{"compound": "PbTe₂Zn", "space_group": "R-3m", "method": "SCAN", "density of states within about 0.2 eV of the Fermi energy [states/eV per atom]": 0.147}